First-principles data

orthorhombic Ti3BO [No. 63]
functional: r2SCAN
electric field gradient Vzz at B: -0.12 ×10²¹ V/m²
η of the EFG at B: 0.65
B NQCC (absolute value): 0.121 MHz
max. NQR freq. (B): 0.064 MHz
electric field gradient Vzz at O: 1.71 ×10²¹ V/m²
η of the EFG at O: 0.95

triclinic C5H5ON3 [No. 2]
functional: r²SCAN+rVV10
electric field gradient Vzz at O: -13.7 ×10²¹ V/m²
η of the EFG at O: 0.48
O NQCC (absolute value): 8.47 MHz
max. NQR freq. (O): 2.44 MHz

Rh2AuZn8 [C2/m]
functional: r2SCAN
electric field gradient Vzz at Rh: -3.18 ×10²¹ V/m²
η of the EFG at Rh: 0.82

trigonal MgFeNpO6 [No. 163]
functional: r²SCAN+U
electric field gradient Vzz at O: 5.09 ×10²¹ V/m²
η of the EFG at O: 0.63
O NQCC (absolute value): 3.15 MHz
max. NQR freq. (O): 0.886 MHz

Rb(H2SeO3)(HSeO3) [P212121]
functional: r2SCAN
electric field gradient Vzz at Rb: 1.86 ×10²¹ V/m²
η of the EFG at Rb: 0.71
Rb NQCC (absolute value): 6.00 MHz
max. NQR freq. (Rb): 3.24 MHz

orthorhombic AgScPaS4 [No. 74]
functional: r2SCAN
electric field gradient Vzz at Ag: -3.88 ×10²¹ V/m²
η of the EFG at Ag: 0.64
electric field gradient Vzz at Sc: 0.168 ×10²¹ V/m²
η of the EFG at Sc: 0.74
Sc NQCC (absolute value): 0.896 MHz
max. NQR freq. (Sc): 0.181 MHz

hexagonal cesium tetragermanate (Cs2Ge4O9) [No. 176]
functional: r2SCAN
electric field gradient Vzz at Cs: 12.8 ×10²¹ V/m²
η of the EFG at Cs: 0.00
Cs NQCC (absolute value): 1.06 MHz
max. NQR freq. (Cs): 0.227 MHz

tetragonal WNi9Sn2 [No. 123]
functional: r2SCAN
electric field gradient Vzz at W: 7.24 ×10²¹ V/m²
η of the EFG at W: 0.00
electric field gradient Vzz at Sn: 1.56 ×10²¹ V/m²
η of the EFG at Sn: 0.00

cubic Hf3NiAl2N [No. 227]
functional: r2SCAN
electric field gradient Vzz at N: -0.98 ×10²¹ V/m²
η of the EFG at N: 0.00
N NQCC (absolute value): 0.483 MHz
max. NQR freq. (N): 0.362 MHz

orthorhombic K5MnCl8 [No. 65]
functional: r²SCAN+U+rVV10
electric field gradient Vzz at Mn: -3.84 ×10²¹ V/m²
η of the EFG at Mn: 0.02
Mn NQCC (absolute value): 30.6 MHz
max. NQR freq. (Mn): 9.19 MHz

orthorhombic Ni2CoSe2 [No. 72]
functional: r2SCAN
electric field gradient Vzz at Ni: -2.52 ×10²¹ V/m²
η of the EFG at Ni: 0.81
Ni NQCC (absolute value): 9.87 MHz
max. NQR freq. (Ni): 5.44 MHz
electric field gradient Vzz at Co: 2.06 ×10²¹ V/m²
η of the EFG at Co: 0.20

rhombohedral Sc8CO3S3 [No. 166]
functional: r2SCAN
electric field gradient Vzz at C: -0.06 ×10²¹ V/m²
η of the EFG at C: 0.00
electric field gradient Vzz at O: 1.02 ×10²¹ V/m²
η of the EFG at O: 0.74
O NQCC (absolute value): 0.631 MHz
max. NQR freq. (O): 0.174 MHz

rhombohedral CsScIn2I6 [No. 146]
functional: r²SCAN+rVV10
electric field gradient Vzz at Cs: 0.79 ×10²¹ V/m²
η of the EFG at Cs: 0.00
Cs NQCC (absolute value): 0.066 MHz
max. NQR freq. (Cs): 0.014 MHz
electric field gradient Vzz at Sc: -0.21 ×10²¹ V/m²
η of the EFG at Sc: 0.00

tetragonal VCo3Ni4 [No. 139]
functional: r2SCAN
electric field gradient Vzz at V: -0.17 ×10²¹ V/m²
η of the EFG at V: 0.00
V NQCC (absolute value): 0.210 MHz
max. NQR freq. (V): 0.045 MHz
electric field gradient Vzz at Ni: 1.28 ×10²¹ V/m²
η of the EFG at Ni: 0.94

rhombohedral Mg4Ag3Zn [No. 166]
functional: r2SCAN
electric field gradient Vzz at Zn: 0.07 ×10²¹ V/m²
η of the EFG at Zn: 0.00
Zn NQCC (absolute value): 0.196 MHz
max. NQR freq. (Zn): 0.059 MHz

tetragonal CaRu2Ge2 [No. 139]
functional: r2SCAN
electric field gradient Vzz at Ca: -3.55 ×10²¹ V/m²
η of the EFG at Ca: 0.00
Ca NQCC (absolute value): 3.50 MHz
max. NQR freq. (Ca): 0.750 MHz
electric field gradient Vzz at Ru: 6.97 ×10²¹ V/m²
η of the EFG at Ru: 0.00

YAgIn2 [I4/mmm]
functional: r2SCAN
electric field gradient Vzz at Y: 1.17 ×10²¹ V/m²
η of the EFG at Y: 0.00
electric field gradient Vzz at Ag: -0.37 ×10²¹ V/m²
η of the EFG at Ag: 0.00

monoclinic Sr3Cu4Al2 [No. 12]
functional: r2SCAN
electric field gradient Vzz at Al: 2.28 ×10²¹ V/m²
η of the EFG at Al: 0.33
Al NQCC (absolute value): 8.08 MHz
max. NQR freq. (Al): 2.37 MHz

LiAlSe2 [Pna21]
functional: r2SCAN
electric field gradient Vzz at Li: 0.029 ×10²¹ V/m²
η of the EFG at Li: 0.52
Li NQCC (absolute value): 0.028 MHz
max. NQR freq. (Li): 0.015 MHz
electric field gradient Vzz at Al: -0.183 ×10²¹ V/m²
η of the EFG at Al: 0.17

tetragonal Sr2Mg3ZnSn4 [No. 115]
functional: r2SCAN
electric field gradient Vzz at Sr: 2.49 ×10²¹ V/m²
η of the EFG at Sr: 0.29
Sr NQCC (absolute value): 18.3 MHz
max. NQR freq. (Sr): 3.04 MHz
electric field gradient Vzz at Zn: -0.70 ×10²¹ V/m²
η of the EFG at Zn: 0.00

cubic Cs3(NH3)4F3 [No. 220]
functional: r2SCAN
electric field gradient Vzz at Cs: -0.78 ×10²¹ V/m²
η of the EFG at Cs: 0.00
Cs NQCC (absolute value): 0.065 MHz
max. NQR freq. (Cs): 0.014 MHz
electric field gradient Vzz at N: -6.92 ×10²¹ V/m²
η of the EFG at N: 0.00

monoclinic Y5ZrP6 [No. 12]
functional: r2SCAN
electric field gradient Vzz at Zr: 0.18 ×10²¹ V/m²
η of the EFG at Zr: 0.03
Zr NQCC (absolute value): 0.759 MHz
max. NQR freq. (Zr): 0.228 MHz

orthorhombic CaPa2F11 [No. 72]
functional: r2SCAN
electric field gradient Vzz at Ca: 2.06 ×10²¹ V/m²
η of the EFG at Ca: 0.28
Ca NQCC (absolute value): 2.04 MHz
max. NQR freq. (Ca): 0.433 MHz

Li4Al3Si3O12Cl [P-43n]
functional: r2SCAN
electric field gradient Vzz at Li: 0.031 ×10²¹ V/m²
η of the EFG at Li: 0.00
Li NQCC (absolute value): 0.030 MHz
max. NQR freq. (Li): 0.015 MHz
electric field gradient Vzz at Al: -0.27 ×10²¹ V/m²
η of the EFG at Al: 0.00